Simulation summary

Q: What does DFT-r2SCAN give for SiGeO4 (Cc) ((001) biaxial strain, ε = +1.6%) (remark: doubtful: two programs disagree under PBEsol)?
A: The mean distance to the closest neighbouring atom is 1.639 Å and the longest Si–X distance (X = first-shell neighbor) is 1.623 Å.

Q: What does DFT-r2SCAN give for Zn2SiO4 (I-42m) (at 3 GPa)?
A: The orientation-averaged phonon thermal conductivity at 300 K is 16.83 W m⁻¹ K⁻¹, the lattice contribution to the thermal conductivity normal to the c axis at 300 K is 14.38 W m⁻¹ K⁻¹, the lattice thermal conductivity in the c direction at 300 K is 21.73 W m⁻¹ K⁻¹ and the average lattice thermal conductivity of the isotopically pure crystal at 300 K is 17.50 W m⁻¹ K⁻¹.

Task: estimate the DFT (LDA) result for SrRhNi (Imma).
Answer: density of states N(E) averaged over approximately EF ± 0.2 eV 0.883 states/eV per atom

Q: What does SCAN give for KInS2 (R3m)?
A: The formation energy is -1.11 eV/atom.

Q: What does r²SCAN+D3(BJ)-ATM give for SrPtO3 (Imma)?
A: The atomic volume is 12.4 Å^3/atom.

Q: What does PET-OMat-S (machine-learned potential) give for V2RhC (R-3m)?
A: The atomic volume is 11.6 Å^3/atom.

Q: What does r²SCAN+D3(BJ)+SOC give for Cd2HgZnSe3S (Pmm2)?
A: The formation energy is -0.65 eV/atom.

Task: estimate the SCAN+rVV10 result for Cs2SI4 (I4/mmm).
Answer: CBM effective mass 0.52 m_e